Computed values

| compound | system | functional | remark | result |
|---|---|---|---|---|
| MoSi₂(101̄1) surface reaction SiCl₃I* → SiCl₃* + I* (hexagonal crystal structure, Si-terminated slab) | - | r2SCAN+rVV10//rev-vdW-DF2 | not checked against measurements; the surface itself rearranges | reaction energy for separately adsorbed reactants and products -1.16 eV |
| Si(100)-(2×1) slab fully Br-capped at the dimers, one Br per dimer atom | etch step (*Si)2SiBr2 + H(g) → (*Si)SiHBr2 + *Si• (H• breaking the Si-Si back bond; once the site has reacted with 1 Br2), 1.18 nm² cell | RPBE//r2SCAN+rVV10 | not checked against measurements; includes the strain of a crowded layer; one ligand starts as a bridge to another atom; other bonds change too | reaction energy referenced to the separated reactants -1.92 eV |
| bare Mo(110) | reaction Ru(C6H6)(chd) → C12H13Ru* + H* (by C-H scission; Ru(C6H6)(chd) = (benzene)(1,3-cyclohexadiene)ruthenium), 1.12 nm² cell | rev-vdW-DF2//r2SCAN+rVV10 | not checked against measurements | annealed-surface reaction energy, separated reactants to adsorbed products -4.77 eV |
| AlH₂F* → AlHF* + H* on the Al-terminated Al₃Ta(110) surface | - | r2SCAN+rVV10//rev-vdW-DF2 | this method puts whole depositions too far uphill | reaction energy for separately adsorbed reactants and products 0.72 eV |
| AlHCl(ads) → AlH(ads) + Cl(ads) on CoAl(110) with mixed Al/Co termination | - | r2SCAN+rVV10//rev-vdW-DF2 | this method puts whole depositions too far uphill; the slab's lower magnetic state isn't used | reaction energy for separately adsorbed reactants and products 0.64 eV |
| reaction Ru(CH3)Cp(CO)2* → RuCp(CO)2* + CH3* on Ru(0001) | - | rev-vdW-DF2 | this method puts whole depositions too far uphill | reaction energy for separately adsorbed reactants and products -1.25 eV |
| the reaction Ti(CH3C(CH2)CH3)(N(CH3)2)2Cl* → Ti(N(CH3)2)2Cl* + CH3C(CH2)CH3* on Al-terminated γ-TiAl(110) | - | optB88-vdW//rev-vdW-DF2 | this method puts whole depositions too far uphill | reaction energy for separately adsorbed reactants and products -0.52 eV |
| HN(CH₃)₂(ads) → N(CH₃)₂(ads) + H(ads) on RhAl(110) with mixed Al/Rh termination | - | rev-vdW-DF2 | not checked against measurements | reaction energy for separately adsorbed reactants and products 0.07 eV |
| the reaction Ta(NH)F3* → Ta(HF)NF2* on N-terminated ε-TaN(10-11) | - | r2SCAN+rVV10//rev-vdW-DF2 | this method puts whole depositions too far uphill | reaction energy for separately adsorbed reactants and products 1.76 eV |
| 4H-SiC(0001), with one OH on each top Si atom | reaction Ru(tmm)(CO)3 → Ru(tmm)(CO)2* + CO (Ru(tmm)(CO)3 = tricarbonyl(trimethylenemethane)ruthenium), 0.98 nm² cell | optB88-vdW//r2SCAN+rVV10 | not checked against measurements; on the hexagonally stacked one of this polytype's two terraces | ΔE_rxn (separated reactants → separated products) 0.99 eV |
| amorphous phase of Ta₃N₅ | reaction Ta-N + HF → Ta-F + H-N of one molecule with one Ta-N bond, at one 1.96 Å bond picked for a low transition state, with the attacked Ta bonded to 5 N, and the leaving N to 3 Ta at angles of 98° and 151° to the bond | r2SCAN on r2SCAN+rVV10 geometries | the same calculation in r2SCAN+rVV10 missed its lab check on reaction energies; a learned potential made the glass; other bonds change too; the search is unsure in glasses with a metal; the molecule falls apart with no barrier; the attacked bond doesn't fully break | reaction energy relative to the gas-phase molecule and the pristine glass (negative = exothermic) -0.66 eV |
| organosilica glass (SiCOH) with Si:CH3 = 3:1 (model composition Si₃₀C₁₀O₅₅H₃₀) | reaction Si-CH3 + HF → Si-F + CH4 of one molecule with one Si-CH3 bond, at one 1.83 Å bond picked for a low transition state, with the attacked Si bonded to 3 O and 1 C, and the leaving C to 3 H and 1 Si at angles of 109°, 111° and 113° to the bond | r2SCAN+rVV10 | this method missed its lab check on reaction energies; the glass is a bond-switching model | energy change on reaction (starting from the free gas and the empty glass, by-product lost to the gas phase, negative if energetically favoured) -1.49 eV |
| *SiCl₂N(C(CH₃)(NCH₃))(CH₃) → *Me-amd + *SiCl₂ on RuSi(110) (CsCl type, Ru/Si-term.) | Me-amd: N,N'-dimethylacetamidinate | optB88-vdW//rev-vdW-DF2 | not checked against measurements | reaction energy for separately adsorbed reactants and products 0.34 eV |
| SiCl₃CH₃(a) → SiCl₂CH₃(a) + Cl(a) on the W(110) facet | - | optB88-vdW//rev-vdW-DF2 | not checked against measurements | reaction energy for separately adsorbed reactants and products -2.30 eV |
| CH₃CCH* → CH₃CC* + H* on the Si-terminated CoSi₂(111) surface | - | r2SCAN+rVV10//rev-vdW-DF2 | not checked against measurements | reaction energy for separately adsorbed reactants and products 0.78 eV |
| reaction AlH(N(CH3)3)* → Al(N(CH3)3)* + H* on Al-terminated RuAl(100) | - | RPBE//rev-vdW-DF2 | this method puts whole depositions too far uphill | reaction energy for separately adsorbed reactants and products 0.17 eV |
| fluorinated α-Al2O3(0001), with 15.3 F per nm² | ligand transfer F* + HCOOH → HCOO* + HF, which hands HCOO to a top Al atom (originally bonded to 3 O and 3 F), 1.37 nm² cell | RPBE//r2SCAN+rVV10 | not checked against measurements; the ligand ends on another atom | ΔE_rxn (separated reactants → separated products) 1.02 eV |
| cyclo[CH(SiCl₂)CHCHCHCH](ads) → Cp(ads) + SiCl₂(ads) on the Si-terminated (111) surface of C54-TiSi₂ | - | RPBE//rev-vdW-DF2 | not checked against measurements; the surface itself rearranges | reaction energy for separately adsorbed reactants and products -0.21 eV |
| pristine Cu(111) | reaction [CH3S]* + HfCl4 → Cl* + [CH3S]HfCl3 at a full inhibitor layer of methanethiol (bound by MeSH → CH3S* + ½ H2; 6.1 per nm²), 1.48 nm² cell | r2SCAN+rVV10 | not checked against measurements; the separated products may be too high | ΔE_rxn (separated reactants → separated products) 0.80 eV |
| bare Ge(100), with buckled dimers (p(2×2)) | reaction SnCl4 → SnCl3* + Cl*, 1.28 nm² cell | r2SCAN+rVV10 | not checked against measurements | reaction energy from the separated reactants to the adsorbed products -2.57 eV |
| α-cristobalite SiO2(101) with 4.9 single silanols per nm² | reaction O-SiH(NMe2)2* + O3 → O-SiH(NMe2)(NMeCH2-OOOH)* (oxidant's insertion; following O-H* + SiH(NMe2)3 → O-SiH(NMe2)2* + HNMe2; the grafted Si is bonded to one O of the surface), 1.63 nm² cell | HSE06-D3(BJ)//r2SCAN+rVV10 | not checked against measurements | energy of reaction, from isolated reactants to product -2.29 eV; E_rxn at the most stable site found (product vs. separated reactants) -2.57 eV |
| CH₃C(O)O(a) → CH₃CO(a) + O(a) on the Ir(211) facet | - | RPBE//rev-vdW-DF2 | not checked against measurements | reaction energy for separately adsorbed reactants and products 0.04 eV |
| otherwise clean Si(001)-2×1, with one Ga atom in the nearest like top site that isn't bonded to the site | reaction H* + H* → H2(g) (recombinative desorption) at the two atoms of one dimer (Si-H and Si-H), 2.36 nm² cell | r2SCAN+rVV10 | not checked against measurements | energy change of reaction, final state = separated products 2.10 eV; E_rxn, adsorbed final state, no desorption 2.05 eV; desorption energy of the volatile product 0.05 eV |
| β-Si₃N₄(0001) with 6.0 × 10^14 cm⁻² NH₂ and 6.0 × 10^14 cm⁻² NH | etch step (*N)SiF3 + H2O(g) + H2O(g) → *NH + H2O(g) + SiF3(OH)(g) (H2O breaking the last Si-N back bond, with a second H2O as the proton's relay; once the site has reacted with 2 HF; the site also has a dative bond), 1.50 nm² cell | ωB97M-V//r2SCAN+rVV10 with a CCSD(T) cluster correction | not checked against measurements; other bonds change too; the reference surface relaxed to a lower form | ΔE_rxn (separated reactants → separated products) -0.27 eV |